Crystal  Space group  Case  Functional  Remark  Calculated energy band gap [eV]
Ga4In2As3Sb3  #156  -  hybrid DFT (HSE06)  -  0.16
Ru10SiGe  #12  -  OFR2  -  0.00
RhAgCaH6  #216  +1.5% [001] uniaxial strain, lateral dimensions fixed  DFT (r2SCAN)  -  2.58
SnPb5S5Se  #156  -  hybrid DFT (HSE06)  -  0.69
ZrGaCN  #160  -  DFT (r2SCAN)  -  1.25
SnSi3  #160  -  QSGW  -  0.78
V6GaSb  Pm-3  -  SOGGA11  -  0.00
Cu2Ba2O3  #12  -  hybrid DFT (HSE06)  -  3.55
InNbO2  #166  lattice parameters set to VInO2 values  PBEsol+SOC  -  0.00
Au2KRbSeS  #38  -  PBE0  -  3.50
KIF2  #194  +1.5% (10-10) biaxial strain  GLLB-SC  -  3.57
SrSbO3  #148  -  BEEF-vdW  -  1.21
AlIn3P2Sb2  #25  -  hybrid DFT (HSE06)  -  0.73
Cd3Nb  #221  -  HISS  -  0.00
SnSiGe2  #115  (001)-plane biaxial strain: -2.25%, cell clamped out of plane  WC  doubtful: the gap is so narrow that the bands may be crossed or inverted  0.11
AlGaIn2Sb4  #38  -  hybrid DFT (HSE06)  -  0.54